DFT results

With PBEsol+SOC, we obtain for tetragonal Fe5Pt4Co (P4/mmm) a magnetic moment per atom of 1.77 μ_B/atom.

With HSE06, we obtain for monoclinic Ag2ZnSiSSe3 (Cm) (ordered Cm structure with 67% unlike-atom pairs) a calculated band gap Eg of 1.57 eV.

Calculations on orthorhombic CsKAs3 (Fmmm) with PET-MAD-S 1.6 (machine-learned potential) yield an average volume per atom of 36.2 Å3/atom.

With vdW-DF-C09, we obtain for tetragonal K2BaIrO4 (I-4m2) a magnetic moment per atom of 0.00 μ_B/atom.

Calculations on monoclinic tantalum diarsenide (C2/m) (biaxially strained by -1% in the (001) plane) with PBEsol yield an average volume per atom of 17.4 Å3/atom.

Calculations on tetragonal V5Al4 (I4/mmm) (biaxially strained by -1% in the (110) plane) with r2SCAN yield a density of electronic states g(E) within roughly 0.2 eV on either side of the Fermi level of 0.526 states/eV per atom, an energy relative to the unstrained structure of 2.521 meV atom⁻¹ and an average in-plane stress (tensile positive) of -2.891 GPa.

Calculations on cubic TaRh (Pm-3m) (lattice fixed to that of ScRh) with LDA yield a density of electronic states g(E) within roughly 0.2 eV on either side of the Fermi level of 1.405 states/eV per atom and an average vF of 4.427 10⁵ m/s.

Calculations on cubic ZrFeCo4 (F-43m) with PET-OMat-S (machine-learned potential) yield a compression modulus of 154 GPa.

With r2SCAN, we obtain for tetragonal ZrNbW4Cr2N4 (I4mm) (ε_[001] = -1.2%, uniaxial) a unit cell dimension a of 4.324 Å, a c-axis lattice parameter of 15.00 Å, a density ρ of 12.78 g/cm3, an average nearest-neighbor distance ⟨dNN⟩ of 2.111 Å, a smallest first-neighbour distance of chromium of 1.928 Å and a maximum first-shell Cr–neighbour separation r_max of 1.969 Å.

Calculations on tetragonal Nb2MnPt9 (P4/mmm) with PBEsol (remark: without LO-TO splitting) yield a highest-frequency Γ mode without LO–TO splitting of 223 cm⁻¹.

Calculations on trigonal BaAgAlF6 (P312) (at 1.5 gigapascals) with r2SCAN yield a unit cell dimension a of 5.713 Å, a c-axis lattice parameter of 5.013 Å, a density ρ of 4.526 g/cm3, an average nearest-neighbor distance ⟨dNN⟩ of 1.962 Å, a smallest first-neighbour distance of fluorine of 1.811 Å and a maximum first-shell F–neighbour separation r_max of 1.811 Å.

Calculations on cubic TaRu7 (Fm-3m) with PET-MAD-S 1.6 (machine-learned potential) yield an average volume per atom of 14.0 Å3/atom.